Calculated properties

r2SCAN meta-GGA predicts that the recoil ejection of SiF from the surface of hydrogen-terminated silicon (100)-(2×1) with singly capped dimer atoms and 0.8 × 10¹⁴ cm⁻² of fluorine in place of hydrogen (1.18 nm² cell, 0 K, initial velocity along the outward normal given to the whole SiF unit, which is anchored by 3 Si-Si bonds and whose Si sits 1.51 Å below the top atom) has a mean length of its Si-Si bonds to the surface (before the kick) of 2.37 Å, a Si-F bond length within the group (before the kick) of 1.62 Å and a sum of Bader charges over the group's atoms prior to recoil of -0.09 e. r²SCAN+rVV10//rev-vdW-DF2 predicts that adsorbed CH3O on the Al/Sc-terminated (111) surface of Al3Sc (1.16 nm² surface supercell) (remark: not checked against measurements; the surface itself rearranges; at best metastable in rev-vdW-DF2) has a ΔE_f per adsorbate at θ = 11.2 nm⁻² (ref. CH4(g), H2O(g), H2(g)) of 0.01 eV. scalar-relativistic CCSD(T) gives a single gas-phase pair of neutral Ta and Tl atoms (unrestricted formalism, lowest electronic state obtained) (remark: unlike r2SCAN's) a difference between the numbers of majority- and minority-spin electrons at 1.8 Å of 0.00, a difference between the numbers of majority- and minority-spin electrons at 2 Å of 0.00, a difference between the numbers of majority- and minority-spin electrons at 2.2 Å of 0.00 and a difference between the numbers of majority- and minority-spin electrons at 2.4 Å of 4. r²SCAN+rVV10 gives the short-circuited V/BaTiO3/V heterostructure (tetragonal P4mm film, all layers (001)-oriented) (abrupt interfaces, bcc V metal strained to match a single-domain, BaO-terminated film of 17 cation planes) (remark: not checked against measurements) a second in-plane principal strain ε_2 of the electrode lattice-matched to the film (tension positive) of -5.9 % and an electrode ε_1 (higher principal value, matched to film, tensile +) of -5.9 %. HSE06 on r²SCAN+rVV10 geometries predicts that Ga0.75Sc0.25N with 8.33% cation-site Y doping in the layered-hexagonal (h-BN-type) phase, layers held planar (zero stress, one Ga32Sc12Y4N48 special quasirandom structure (SQS)) (remark: not checked against measurements) has a valence band offset relative to the wurtzite phase (anion-aligned) of 0.80 eV and a conduction-band offset relative to the wurtzite phase, aligned at the anions of -0.12 eV. RPBE//rev-vdW-DF2 predicts that the reaction Ru(acac)2(CO)2(g) + Al(CH3)3(g) → RuAl(s) + 1/2 CH3CHCHC(CH3)O(g) + 3 CH3CCH(g) + 3/2 HCHO(g) + 2 CO(g) + 2 H2O(g) (acac: acetylacetonate) (remark: this method missed its lab check, putting depositions too far uphill) has a ΔE_elec of reaction of 7.04 eV, a ΔG_rxn (200 °C, each gas at 1 bar) of 1.43 eV, a ΔG_rxn (300 °C, each gas at 1 bar) of 0.37 eV and a ΔG_rxn (400 °C, each gas at 1 bar) of -0.68 eV. HSE06 (partly with r²SCAN force constants) + T-matrix and Boltzmann transport predicts that a Li_i center in BN in F-43m, no. 216 (charge state +1, free-carrier scattering neglected) (remark: the same calculation in r2SCAN missed its lab check on dopants that give free carriers; the defect's scattering is probably a little low) has a number density of defects degrading the 300 K lattice thermal conductivity by 10% of 2.8e+19 cm^-3 and a number density of defects degrading the 300 K lattice thermal conductivity by 50% of 5.2e+20 cm^-3. LAK on r²SCAN geometries gives an In atom (bonded to 5 O; 3.31 Å from the defect) at interstitial H (charge +1; as a hydroxyl; nearest metals Zn at 2.5 Å, Zn at 2.5 Å, In at 2.7 Å, In at 2.9 Å and Zn at 3.1 Å) in amorphous oxide of In and Zn in the atomic ratio 1:2 (remark: such values missed their lab check, which had only other elements; a learned potential made the glass; includes a lasting rearrangement of the glass) a ¹¹⁵In NQCC (C_Q) of -197 MHz. transition-state theory with Eckart tunneling on r²SCAN-D4//ωB97X-D3(BJ) predicts that the metathesis reaction SiH3N(CH3)2 + Al(CH3)2Cl → SiH2ClN(CH3)2 + AlH(CH3)2 in the gas phase (remark: not checked against measurements) has a common logarithm of the high-pressure limiting rate coefficient in cm³ molecule⁻¹ s⁻¹ at 100 °C of -21.2, a common logarithm of the high-pressure limiting rate coefficient in cm³ molecule⁻¹ s⁻¹ at 200 °C of -20.1, a common logarithm of the high-pressure limiting rate coefficient in cm³ molecule⁻¹ s⁻¹ at 300 °C of -19.3 and a common logarithm of the high-pressure limiting rate coefficient in cm³ molecule⁻¹ s⁻¹ at 400 °C of -18.8. PBEsol ΔSCF on r²SCAN+rVV10 geometries gives an I atom (bonded to Ge; one of 4 alike) of gaseous germanium tetraiodide (GeI4) (isolated molecule) an E_B(I 3d5/2) (E_vac = 0, calibrated to one experimental line) of 626.42 eV and an I 3d5/2 XPS chemical shift referenced to the I atom bonded to H in the free HI molecule of -1.14 eV. ωB97M(2) with measured sublimation enthalpies predicts that the reaction MoCl5(g) + 5/2 CH3OH(g) → Mo(s) + 5/2 HCHO(g) + 5 HCl(g) (remark: the same calculation in ωB97M-V missed its lab check) has a reaction enthalpy ΔH at T = 298 K of 1.80 eV. r²SCAN-D4//ωB97X-D3(BJ) predicts that the gas-phase ion-pair formation e⁻ + ZrCp → Zr⁺ + Cp⁻ + e⁻ (remark: not checked against measurements; a ground state's spin is unsure; an atom's spin-orbit lowering may be too small) has a thermochemical threshold E_th(0 K) of 8.96 eV.